According to PBE0-D3(BJ)//ωB97X-D3(BJ), dissociative ionization of gas-phase SnBr$_{3}$ by electron impact to give SnBr$_{2}$⁺ + Br + 2e⁻ (remark: not checked against measurements) has a thermochemical threshold energy at 0 K of 10.92 eV.

According to ωB97M-V/SMD//B3LYP-D4 with no outer waters, the aqueous species Ce(H$_{3}$SiO$_{4}$)(H$_{2}$O)$_{7}$²⁺ (dodecahedral, doublet, ligand bound by 1 O, protonated at O ×3; ligand, in any protonation state: silicate) has an intrinsic atomic orbital charge on Ce of 1.48 e, an intrinsic atomic orbital charge on the H3SiO4 ligand of -0.50 e, a mean intrinsic atomic orbital charge per water ligand of 0.15 e, an intrinsic atomic orbital charge on the most positive H of 0.429 e and a spin population on Ce of 1.01.

At the r2SCAN on r2SCAN+rVV10 geometries level, a surface O atom (bonded to Al, and to Mo of the adsorbate; 0.6 Å above the adsorbate-free surface's top heavy atom) beside the adsorbed product of the step O-H* + MoF6 → O-MoF5* + HF on hydroxylated α-Al2O3(0001), with 15.3 bridging OH per nm² (coverage 0.73 per nm²) (remark: the product may have lower forms) shows a Bader charge of O (ground state) of -1.01 e.

At the TASK level, O vacancy with added H near the amorphous Al$_{2}$O$_{3}$/amorphous InGa$_{3}$Zn$_{2}$O$_{8}$ interface (at a depth of 2.6 Å in amorphous InGa$_{3}$Zn$_{2}$O$_{8}$ from interface 1) (remark: one site in one model; a metastable level in HSE06; the glass itself may hold the carrier; the passivant doesn't stay bonded at the defect; the same calculation in HSE06 missed its lab check) shows a transition level above valence band of amorphous InGa3Zn2O8 (+2/+1) of 0.82 eV.

At the RPBE//rev-vdW-DF2 level, *MoF$_{5}$ → *MoF$_{4}$ + *F on Mo(110) predosed with boron to 23.2 atoms nm⁻² (surface cell area 1.12 nm²) (remark: this method puts whole depositions too far uphill; a ligand has nearly left the adsorbed molecule; an adsorbed state may be short-lived) shows a reaction energy (each species adsorbed separately) of -1.40 eV.

According to RPBE//r2SCAN+rVV10, the reaction Ru(chd)(CO)3 → Ru(chd)(CO)2* + CO* (with further changes of bonds; Ru(chd)(CO)3 = tricarbonyl(1,3-cyclohexadiene)ruthenium) on bare C54-TiSi2(001) (1.57 nm² cell) (remark: not checked against measurements; other bonds change too; the slab has a lower form) has a reaction energy (from the separated reactants to the adsorbed products) of -0.75 eV.

According to HSE06 (partly with r2SCAN force constants) + T-matrix, germanium at the gallium position in alpha-gallium oxide (q = +1) (remark: not checked against measurements; the defect's scattering is probably a little low; a weak resonance can come from the cell's size) has a resonant phonon-scattering frequency of 3.5 THz.

According to LAK ΔSCF on r2SCAN geometries, a random atom in indium zinc oxide (amorphous, 1 In per 3 Zn) (non-defective) (remark: not checked against measurements; a learned potential made the glass) has a core-level In 3d binding-energy shift (relative to its element's mean in the defect-free film, mean over 8 sites) of 0.01 eV, a core-level In 3d binding-energy shift (relative to its element's mean in the defect-free film, lowest of 8 sites) of -0.29 eV, a core-level In 3d binding-energy shift (relative to its element's mean in the defect-free film, highest of 8 sites) of 0.27 eV, a scatter (1σ) of the core-level In 3d binding-energy shift (over 8 sites) of 0.18 eV, a core-level In 3d binding-energy shift (relative to its element's mean in the defect-free film, mean over the 3 sites where it's bonded to 5 O) of -0.06 eV and a core-level In 3d binding-energy shift (relative to its element's mean in the defect-free film, mean over the 5 sites where it's bonded to 6 O) of 0.06 eV.